Calculated properties

1. Cd3Zn4Al4Se12 (P1): r2SCANh net magnetization 0.0 Bohr magnetons per atom
2. NaGaO2 (Pnma, No. 62): DD-RSH-CAM with spin-orbit coupling calculated bandgap energy 6.5 eV